According to TASK, interstitial H near the interface of SiO2 on relaxed Si0.25Ge0.75(001) (8.7 Å into the Si0.25Ge0.75 from interface 1, bonded to 1 Ge + 1 Si at charge +1, bonded to 1 Si at charge -1) (remark: one site in one model; shallow levels aren't counted; its depth differs with its charge) has a stable charge state at the VBM of Si₀.₂₅Ge₀.₇₅ of 1 e and a favored charge state under n-type-limit conditions, E_F = E_C of Si₀.₂₅Ge₀.₇₅ of -1 e.